First-principles data

Task: estimate the LDA+U result for RbFeCl3 (space group Pm-3m) (-1.5% uniaxial strain along [001]) (remark: doubtful: the average over energy may be far from the value at the Fermi level itself, and can even change the other way).
Answer: density of electronic states g(E) within roughly 0.4 eV on either side of the Fermi level 0.820 states/eV per atom

Q: What does r2SCAN+rVV10 give for HfCo6Ge6 (space group No. 191)?
A: The density of electronic states g(E) within roughly 0.4 eV on either side of the Fermi level is 0.567 states/eV per atom.

Q: What does DFT-LDA give for Hf4AlC3 (space group No. 194)?
A: The density of electronic states g(E) within roughly 0.4 eV on either side of the Fermi level is 0.230 states/eV per atom.

Task: estimate the r2SCAN meta-GGA result for Ba4Cu2Au (space group P-1) (P-1 order).
Answer: density of electronic states g(E) within roughly 0.4 eV on either side of the Fermi level 0.800 states/eV per atom and relative energy E_rel (reference: C2/m ordering) -14.92 meV/atom

Task: estimate the rev-vdW-DF2 result for GeGa4Se7 (space group No. 164).
Answer: density of electronic states g(E) within roughly 0.4 eV on either side of the Fermi level 0.241 states/eV per atom

Task: estimate the DFT-LDA result for C18H12N2Se2 (space group No. 2) (under 2 GPa pressure).
Answer: density of electronic states g(E) within roughly 0.4 eV on either side of the Fermi level 0.057 states/eV per atom

Task: estimate the rev-vdW-DF2 result for TaNb3As4 (space group P21/m) (at 3 GPa).
Answer: density of electronic states g(E) within roughly 0.4 eV on either side of the Fermi level 0.467 states/eV per atom

Task: estimate the DFT-LDA result for LiNbIrAl (space group No. 111).
Answer: density of electronic states g(E) within roughly 0.4 eV on either side of the Fermi level 0.260 states/eV per atom

Q: What does rev-vdW-DF2 give for PtSnSe3 (space group No. 1) (Cm ordering)?
A: The density of electronic states g(E) within roughly 0.4 eV on either side of the Fermi level is 0.382 states/eV per atom.

Q: What does GAM give for LiCa5Ag5Sn (space group No. 44)?
A: The density of electronic states g(E) within roughly 0.4 eV on either side of the Fermi level is 0.542 states/eV per atom.

Task: estimate the HSE06 hybrid DFT result for Ba6NiAu (space group P-31c).
Answer: density of electronic states g(E) within roughly 0.4 eV on either side of the Fermi level 0.762 states/eV per atom, G_VRH 7.81 GPa, VRH Young's modulus 19.43 GPa, elastic stiffness constant C11 22.64 GPa, elastic stiffness constant C12 7.41 GPa and elastic stiffness constant C13 6.50 GPa

Task: estimate the GGA-PBEsol result for LuScNb2Si2 (space group No. 46).
Answer: density of electronic states g(E) within roughly 0.4 eV on either side of the Fermi level 0.722 states/eV per atom, G_VRH 60.75 GPa, VRH Young's modulus 156.4 GPa, highest phonon frequency at q = 0 for the cell used in the calculation 337.0 cm^-1, ν_VRH 0.287 and longitudinal wave velocity of the polycrystalline aggregate 5.438 km/s